compound	space group	theory	result
BiZnAlSe4	P4/nnc	r2SCAN+rVV10	G-modulus 22 GPa; Young's modulus 56 GPa
Re4PS8Br2	P-1	r2SCAN+rVV10	mean atomic volume 22.0 Å³ per atom
Al4B9	R-3m	r2SCAN, with independent particles	imaginary part of the film's refractive index at 193 nm 2.44; thin-film refractive index (n) at λ = 193 nm 2.62; layer thickness d (OD = 3, λ = 193 nm) 42 nm
La4GeSe3	Pm-3m	r2SCAN+rVV10	avg. imaginary dielectric constant from band-to-band transitions (800–2500 nm) 10.0; ⟨σ_abs⟩/V over the 700–1350 nm band for a small sphere in H₂O 15.2 μm² per μm³; ⟨σ_abs⟩/V over the 400–700 nm band for a small sphere in H₂O 20.1 μm² per μm³